Computed values

With ωB97M-V/SMD//B3LYP-D4, we obtain for the first transition state in AlSb hydrolysis in liquid water, modeled as Al-Sb bond breaking in the Al(OH)2(H2O)-SbH2 cluster (3 further explicit waters, in pure water, hydrolysis; at this point: Al-Sb breaks) a Wiberg bond order between the central Al and the leaving Sb of 0.27, an intrinsic atomic orbital (IAO) charge on the Al center of 1.48 e and an intrinsic atomic orbital (IAO) charge of the departing antimony of -0.47 e.